First-principles data

crystal, space group, case, theory, result
VTi2Se6, R-3, on the lattice of SnTi2Se6, rVV10, density of states N(E) averaged over approximately EF ± 0.2 eV 0.651 states/eV per atom; spin polarization around the Fermi energy 79.22 %; maximum site-projected spin moment 1.397 μB
VSe4, P4/mcc, at the lattice parameters of NbSe4, LDA, density of states N(E) averaged over approximately EF ± 0.2 eV 0.368 states/eV per atom